CsTiO₆Br (P312, trigonal)
functional: DFT-LDA
average electron effective mass: 0.70 m₀

In₄AlPAs₄ (R3m, rhombohedral)
functional: AK13
average electron effective mass: 0.09 m₀

Sr₃In₂As₄ (C2/m, monoclinic)
functional: r²SCAN
average electron effective mass: 0.34 m₀

ScAlO₃ (R-3, rhombohedral)
functional: TASK
average electron effective mass: 3.01 m₀